Calculated properties

vdW-DF3-opt2 predicts that niobium diantimonide (C2/m) has a mass per unit volume of 8.20 g/cm^3, an energy above the convex hull of competing phases of -88 meV/atom and a N(EF) of 0.14 per eV per atom. When it is measured, the density is 8.22 g/cm³ (monoclinic).

r²SCAN gives NaSrCoH6 (sodium strontium cobalt hydride) (F-43m) (remark: without LO-TO splitting) a highest phonon wavenumber at q = 0 (without LO–TO splitting) of 1840 cm⁻¹.

r²SCAN+D4 gives CuNbF6 (copper niobium fluoride) (R-3) a calculated Eg of 0.92 eV.

PBEsol, at 300 K with vibrations predicts that InGe3Si6 (I-4m2) has an atomic volume at room temperature with phonon contributions (PBEsol) of 22.04 Å^3/atom.

the Bethe-Salpeter equation (on r²SCAN's bands) gives cubic double perovskite strontium magnesium tungstate a Bethe-Salpeter binding energy Eb of the first singlet exciton of 1.196 eV, a splitting between the lowest singlet and the lowest bright exciton of 712 meV, a total oscillator strength per unit volume of the lowest-energy bright exciton of 2.69 per nm³ and a singlet–triplet exchange splitting of the lowest exciton of 326.3 meV.

PBEsol, for the best-conducting or the mean polarisation predicts that BaPtP (barium platinum phosphide) (P213) (wavelength: 532, thickness: 10) (remark: above a zero of ε1 at 0.24 eV that is too damped to count) has a lowest plasmon energy for the most conductive or the average polarisation of 12.07 eV.

r²SCAN predicts that RaHgTeS (Cmc21) has a mass per unit volume of 7.17 g/cm^3, an energy above the convex hull of competing phases of -13 meV/atom and a cohesive energy Ec of 3.03 eV per atom.

r²SCAN predicts that RbInSi2S6 (I4/mcm) has a total magnetic moment per atom of 0.00 μ_B/atom.

r²SCAN with spin-orbit coupling predicts that BaCdSbF (P4/nmm) has a signed inversion gap at the r2SCAN level (positive if normal, negative if inverted) of 0.71 eV.

r²SCAN+U+rVV10 gives Rb2MnVBr6 (rubidium manganese vanadium bromide) (P21/c) a largest atom-resolved magnetic moment of 4.55 μ_B, a Js of 0.32 T and a min(E_non-FM) − EFM of 4 meV per magnetic atom.

r²SCAN gives ReBO4 (I41/amd) a ΔEf of -1.75 eV per atom.

r²SCAN predicts that SnTaN3 (tin tantalum nitride) (Cc) has a ΔEf of -0.35 eV per atom.

an independent-particle absorption spectrum (r²SCAN+D4, shifted to HSE06's gap) gives AsTeI (P21/m) (gap: HSE06, wavelength: 589, thickness: 500) a calculated optical absorption edge minus bandgap of 0.06 eV, a spread of the absorption onset energy E_onset between polarisations of 0.23 eV, an α at λ = 589 nm of 30.37 per μm, a photovoltaic efficiency limit for an absorber thickness of 500 nm of 31.3 %, a real part of the complex refractive index at 589 nm of 5.20 and a Δn(589 nm) of 2.262.

r²SCAN gives PbMg(CO3)2 (R-3) a maximum zone-center phonon frequency without the nonanalytic correction of 1440 cm⁻¹, a wavenumber of the most intense Raman band in the 120–400 cm⁻¹ region of 153 cm⁻¹, a Raman scattering efficiency of the strongest peak in the 120–400 cm⁻¹ range of 56.9 10⁻⁹ per cm and steradian, a total Raman scattering efficiency in the 120–400 cm⁻¹ range (excluding LO modes) of 100.1 10⁻⁹ per cm and steradian and an area of the most intense Raman band in the 120–400 cm⁻¹ range as a percentage of the full-spectrum area of 29 %.

GGA-PBEsol gives Sc3Ga3Al2O12 (scandium gallium aluminum oxide) (Ia-3d) an electronic dielectric constant of 4.33, a frequency of the softest optical mode at the Brillouin-zone center of 93 cm⁻¹, a highest zone-centre vibrational frequency including the LO shift of 799 cm⁻¹ and an average polar-mode frequency ⟨ω⟩ of 164 cm⁻¹.

r²SCAN predicts that MgGa2Ge2O8 (Cmce) has a cell volume per atom of 10.4 Å^3/atom.

r²SCAN with independent particles and r²SCAN's gap gives AgRa2O3 (C2/m) an ε∞ (IPA) of 11.24 and a spread of the absorption onset energy E_onset between polarisations of 1.60 eV.

r²SCAN+rVV10 predicts that Ba3Sn6As4S15 (R3m) has a mass per unit volume of 4.29 g/cm^3, an energy above the convex hull of competing phases of 96 meV/atom and a cohesive energy Ec of 3.87 eV per atom.

r²SCAN predicts that RbK2F7 (C2/m) has an electronic dielectric constant of 2.65.

r²SCAN gives Na2CuTaS4 (sodium copper tantalum sulfide) (I-42m) a ΔEf of -1.07 eV per atom.

r²SCAN+rVV10 gives InSCl (Pmmn) a ΔEf of -1.07 eV per atom.

r²SCAN gives magnesium orthotellurate (R3) an electron DOS mass of 0.471 m0, an electron effective mass in the lightest direction of 0.471 m0, an electron effective mass in the heaviest direction of 0.492 m0, a splitting between the lowest and next conduction bands at the conduction band minimum of 4.63 eV, a density of states effective mass of holes mdh of 16.683 m0 and an effective hole mass mh* along the direction of smallest mass of 6.581 m0.

r²SCAN, of the electrons alone, at long wavelengths gives AlSi2O4(PO4) (P1) an index of refraction (n) of 1.492 and a Δn of 0.005.

r²SCAN+rVV10 predicts that Ba3CaBr8 (barium calcium bromide) (P-43m) (remark: without LO-TO splitting) has a highest phonon wavenumber at q = 0 (without LO–TO splitting) of 158 cm⁻¹.